Simulation summary

When YbMnO4 [I41/amd] is calculated with r²SCAN+U, the closest Mn–O contact distance is 1.68 angstrom and the closest Yb–O contact distance is 2.27 angstrom.
When gold indium gallium antimonide (Au₃InGaSb) [P2₁/m, #11] is calculated with r2SCAN meta-GGA, the σ_abs/V for a small spherical nanoparticle in water at λ = 400–700 nm is 10 μm²/μm³ and the σ_abs/V for a small spherical nanoparticle in water at λ = 700–1350 nm is 2.1 μm²/μm³.
When NiMn(SeO₄)₂ [P3̄m1, #164] is calculated with r²SCAN+U, the compression modulus is 95 GPa.
When Se₃S₂ [Cc, #9] is calculated with r²SCAN+rVV10, the shear modulus of elasticity is 3.0 GPa, the Young's modulus is 7.8 GPa, the Poisson's ratio σ is 0.32, the volumetric mass density is 3.08 g/cc, the inverse volume compressibility is 5.2 GPa and the Ranganathan–Ostoja-Starzewski anisotropy index is 4.3.
When NaMnGeF₅ [C2/c, #15] is calculated with HSE06 hybrid DFT, the computed E_gap is 4.88 eV.
When ordered In₀.₅Al₀.₅Se [P1̄, #2] is calculated with r²SCAN+rVV10, the average Bader volume of In is 27.7 Å3, the average Bader volume of Al is 6.1 Å3 and the average Bader volume of Se is 36.6 Å3.
We ran r2SCAN meta-GGA on Nb₂Ru₃Al intermetallic [Cmmm, #65] and found that its L* (CIELAB colour) is 79, its a* is -3, its b* value is -3 and its CIE 1976 a,b chroma is 4.
When MgTi2O5 [Cmcm] is calculated with r2SCAN meta-GGA, the average Bader volume of Mg is 5.0 Å3, the average Bader volume of Ti is 7.9 Å3 and the average Bader volume of O is 16.7 Å3.